Simulation summary

triclinic Zn2SnGePAs3 [P1] by MACE-MPA-0 (machine-learned potential) => ΔH_f -0.18 eV per atom
Ge4Se3S [Cm] by LDA (remark: doubtful: it includes the strain energy of another functional's geometry) => ΔH_f -0.12 eV per atom
hexagonal BaGaGe [P-6m2] by PBEsol => ΔH_f -0.58 eV per atom
rhombohedral InAl3BAs5 [R3m] by PBEsol => ΔH_f -0.14 eV per atom
rhombohedral CsRbS [R-3m] by RPA@r²SCAN (remark: doubtful: it includes the strain energy of another functional's geometry) => ΔH_f -1.29 eV per atom
monoclinic Y4O4I3Br [Cm] by r²SCAN+D3(BJ) => ΔH_f -3.19 eV per atom
cubic Ca2Ru [Fm-3m] by SCAN (remark: doubtful: it includes the strain energy of another functional's geometry) => ΔH_f 0.44 eV per atom
LaIrSn3 [I4mm] by revTPSS => ΔH_f -0.64 eV per atom
MgAl2O4 spinel [Fd-3m] by r2SCAN => ΔH_f -3.32 eV per atom; vs experiment: formation enthalpy = -549.5 kcal/mol (spinel, 298.15 K, activity-corrected Al-Mg melt equilibrium)
trigonal Hf3ZrS8 [P-3m1] by BEEF-vdW => ΔH_f -1.64 eV per atom
TiNbWAl [I4/mmm] by rMS-RPBEl => ΔH_f -0.22 eV per atom
cubic HfMnPdRh [F-43m] by RPA@PBEsol (remark: doubtful: it includes the strain energy of another functional's geometry) => ΔH_f -0.63 eV per atom
orthorhombic PbCd4Se5 [Imm2] by PBEsol => ΔH_f -0.49 eV per atom
tetragonal CuNiP [P4/nmm] by PBEsol => ΔH_f -0.31 eV per atom
trigonal SrSiSO6 [P312] by RPA@r²SCAN => ΔH_f -2.22 eV per atom
tetragonal La3Zn2Sn [P4/mmm] by HSE06 (remark: doubtful: it includes the strain energy of another functional's geometry) => ΔH_f -0.50 eV per atom
orthorhombic Mn2Fe4Al3Sn3 [Imm2] by AM05 (remark: doubtful: it includes the strain energy of another functional's geometry) => ΔH_f -0.06 eV per atom
monoclinic MgAuO2 [C2/m] by PBEsol => ΔH_f -1.18 eV per atom
monoclinic Pb2Sn2Te2SSe [Cm] by LDA (remark: doubtful: it includes the strain energy of another functional's geometry) => ΔH_f -0.36 eV per atom
tetragonal SnCd2Hg2Se5 [I-4m2] by r²SCAN+SOC => ΔH_f -0.42 eV per atom
tetragonal Ti5MoCo4 [P4/mmm] by vdW-DF-cx (remark: doubtful: it includes the strain energy of another functional's geometry) => ΔH_f -0.36 eV per atom
cubic perovskite lithium barium fluoride by PET-MAD-S 1.6 (machine-learned potential) => ΔH_f -3.84 eV per atom
LaCu2SiAs [I4mm] by r²SCAN+SOC => ΔH_f -0.68 eV per atom
monoclinic BaScTe3 [C2/m] by PBEsol => ΔH_f -1.24 eV per atom
trigonal W3Se2Te4 [P3m1] by HSE06 (remark: doubtful: it includes the strain energy of another functional's geometry) => ΔH_f -0.26 eV per atom
monoclinic Ca2HfNbN4 [P2/m] by r²SCAN+rVV10 => ΔH_f -1.67 eV per atom
trigonal TiMoTaSe6 [P3m1] by optB88-vdW (remark: doubtful: it includes the strain energy of another functional's geometry) => ΔH_f -0.78 eV per atom
tetragonal RhIr2Mg3 [P4/mmm] by MS-B86bl => ΔH_f -0.23 eV per atom
triclinic ZnIn2S2Se2 [P1] by PBEsol => ΔH_f -0.60 eV per atom
rhombohedral CsNS3 [R3m] by PBEsol => ΔH_f -0.06 eV per atom
tetragonal Ta3Li2 [I4/mmm] by r2SCAN => ΔH_f 0.38 eV per atom
trigonal CsIrO2 [P-3m1] by r²SCAN+D3(BJ)-ATM => ΔH_f -0.87 eV per atom